First-principles data

Within PET-OMat-S (machine-learned potential), ordered Cu<sub>2</sub>Cd<sub>0.5</sub>Hg<sub>0.5</sub>I<sub>4</sub> [Amm2, no. 38] (remark: without LO-TO splitting) is found to have an ω<sub>max</sub>(Γ) of 138 cm^-1. Within PET-OMAD-S+D3(BJ) (machine-learned potential), ordered Mg<sub>0.4</sub>Zn<sub>0.6</sub>Se<sub>0.6</sub>Te<sub>0.4</sub> [Cm, no. 8] (remark: without LO-TO splitting) is found to have an ω<sub>max</sub>(Γ) of 315 cm^-1. Within r2SCAN meta-GGA, Mn<sub>4</sub>Si<sub>7</sub> [P-4c2, no. 116] (+0.8% uniaxial strain along [001]) (remark: without LO-TO splitting) is found to have an ω<sub>max</sub>(Γ) of 546 cm^-1. Within PET-OMat-S (machine-learned potential), SnGe<sub>11</sub> [C222, no. 21] (remark: without LO-TO splitting) is found to have an ω<sub>max</sub>(Γ) of 268 cm^-1. Y<sub>2</sub>Ni<sub>4</sub>AlSi<sub>3</sub> [P-4m2, no. 115] was studied in PET-OMat-S (machine-learned potential) (remark: without LO-TO splitting), where its ω<sub>max</sub>(Γ) equals 358 cm^-1. Within r2SCAN+D3(BJ), C12H12S4 [P21/c] (remark: without LO-TO splitting) is found to have an ω<sub>max</sub>(Γ) of 3116 cm^-1. BaAuZn2Pb [I4mm] was studied in HSE06 hybrid DFT (remark: without LO-TO splitting), where its ω<sub>max</sub>(Γ) equals 150 cm^-1. Ti<sub>3</sub>TaZn<sub>2</sub>C<sub>2</sub> [P3m1, no. 156] was studied in DFT (PBEsol) (remark: without LO-TO splitting), where its ω<sub>max</sub>(Γ) equals 688 cm^-1. RbBaHgBi [F-43m, no. 216] was studied in PET-MAD-S 1.6 (machine-learned potential) (remark: without LO-TO splitting), where its ω<sub>max</sub>(Γ) equals 88 cm^-1. Zr<sub>8</sub>NiRuGa<sub>2</sub> [P422, no. 89] was studied in DFT (PBEsol) (remark: without LO-TO splitting), where its ω<sub>max</sub>(Γ) equals 226 cm^-1. VRuNiPt [Pmmm, no. 47] was studied in MACE-MPA-0 (machine-learned potential) (remark: without LO-TO splitting), where its ω<sub>max</sub>(Γ) equals 212 cm^-1. RuCu<sub>2</sub>O<sub>2</sub>F<sub>4</sub> [C2/m, no. 12] was studied in SevenNet-0 (machine-learned potential) (remark: without LO-TO splitting), where its ω<sub>max</sub>(Γ) equals 920 cm^-1. Within DFT (PBEsol), Nb<sub>4</sub>Au<sub>3</sub> [P6/mmm, no. 191] (remark: without LO-TO splitting) is found to have an ω<sub>max</sub>(Γ) of 269 cm^-1. Lu<sub>3</sub>Si<sub>7</sub> [Cmmm, no. 65] was studied in DFT (PBEsol) (remark: without LO-TO splitting), where its ω<sub>max</sub>(Γ) equals 431 cm^-1. Pb<sub>4</sub>Zr<sub>3</sub>O<sub>10</sub> [I4/mmm, no. 139] was studied in MACE-MPA-0 (machine-learned potential) (remark: without LO-TO splitting), where its ω<sub>max</sub>(Γ) equals 727 cm^-1. CoRhAg<sub>14</sub> [Cmmm, no. 65] was studied in PET-OMat-S (machine-learned potential) (remark: without LO-TO splitting), where its ω<sub>max</sub>(Γ) equals 180 cm^-1.